Computed values

Crystal; Space group; experiment; Theory; Result
rhombohedral CrF3 (chromium(III) fluoride); No. 167; a = 4.989, c = 13.219 Å (VF3 type), density 3.78 g/cm³ (rhombohedral, specific gravity); DFT-PBEsol; "unit-cell parameter a 4.909 Å; c 13.22 Å; calculated density 3.936 g/cm3; mean nearest-neighbor separation 1.908 Å"
Ta5Fe4Si4; I4/m; -; DFT-PBE; "unit-cell parameter a 10.04 Å; c 3.573 Å"